DFT results

* CsMn2PSe (I4mm): r2SCAN+rVV10 largest atomic moment 3.90 μB, magnetisation 0.00 T, lead of parallel spins over the best other order -449 meV per magnetic atom
* ScNiSi3 (Cmmm): r²SCAN density 4.14 g/cm³, cohesive energy 5.18 eV/atom, states at Fermi level 0.24 per eV per atom; vs expt.: ScNiSi3 (Amm2): density = 4.09 g/cm³ (measured density)